Calculated properties

| Compound | Symmetry | System | Method | Remark | Result |
|---|---|---|---|---|---|
| Sr2Mn2OS2F2 | I4/mmm | - | HISS | - | lowest optical phonon frequency at Γ (imaginary shown as negative) 59.74 cm⁻¹ |
| HfNb4 | R-3m | - | HSE06 hybrid DFT | - | electronic DOS in a window of about ±0.2 eV centered on the Fermi energy 1.132 states/eV per atom |
| In4PAsSb2 | R3m | - | r2SCAN meta-GGA | - | E_f -0.3 eV per atom |
| HgTe | P3_221 | sheared by +3.6% between the [11-20] and [0001] axes | MACE-MPA-0 (machine-learned potential) | - | ΔE vs. the undeformed cell 1.775 meV atom⁻¹; tangential stress 0.474 GPa |
| ReIn | P6/mmm | in the MnIn lattice | LDA (VWN) | - | electronic DOS in a window of about ±0.2 eV centered on the Fermi energy 0.465 states/eV per atom |
| Cs2MoF5 | P4/mmm | +0.75% equibiaxial strain in (001) | HSE06 hybrid DFT | not the ground state; without LO-TO splitting | top zone-centre optical mode 505 cm⁻¹ |
| Zr2Cu2GaAl | P-6m2 | - | LAK | - | electronic DOS in a window of about ±0.2 eV centered on the Fermi energy 0.708 states/eV per atom |
| Ga2Al2As3Bi | Fmm2 | - | GFN1-xTB (tight binding) | - | mean atomic volume 26 A^3/atom |
| Mo2SSe3 | C2/m | - | HSE06+D3(BJ) | - | calculated VBM–CBM gap 1.1 eV |
| Pd5Sn | C2/m | +1.5% equibiaxial strain in (010) | PET-OMat-S (machine-learned potential) | - | lowest optical phonon frequency at Γ (imaginary shown as negative) 95.83 cm⁻¹ |
| SiS2 | Fdd2 | - | rSCAN | - | calculated VBM–CBM gap 3.4 eV |
| Hf3TiO8 | C2/m | -2.4% biaxial strain parallel to (001), zero out-of-plane strain | r2SCAN meta-GGA | - | average distance from each atom to its closest neighbor 1.983 angstrom; shortest O–X distance (X in the first shell) 1.946 angstrom; maximum first-shell O–neighbour separation r_max 2.068 angstrom |